Computed values

Task: estimate the r²SCAN result for Pd2TbGe (space group Pnma).
Answer: mean atomic volume 18.2 Å3/atom

Task: estimate the r²SCAN+rVV10 result for CuMg$_2$GaS$_4$ (space group I-42m).
Answer: density 3.16 g/cm³, energy above the convex hull of competing phases 54 meV per atom and cohesive energy 4.04 eV per atom

Q: What does r²SCAN give for strontium metatantalate (space group Pnma)?
A: The self-trapped hole level depth is 2.13 eV and the E$_{ST}$(h⁺) is 0.817 eV.

Task: estimate the r²SCAN+D4 result for trigonal GST124.
Answer: bulk elastic modulus 31 GPa